crystal, space group, theory, formation energy [eV per atom]
TiNbWN₃, "Cm, #8", PBEsol, -1.26